r2SCAN+U run on Sr2FeAl3O8 in P21 finished: elastic stiffness constant C11 = 152 GPa, elastic stiffness constant C12 = 68.6 GPa, elastic stiffness constant C13 = 51.3 GPa, elastic stiffness constant C22 = 122 GPa, elastic stiffness constant C23 = 36.3 GPa, elastic stiffness constant C33 = 120 GPa
r2SCAN+rVV10 run on Cs3Sn2Br3Cl4 in Immm finished: volume per atom = 38 Å^3/atom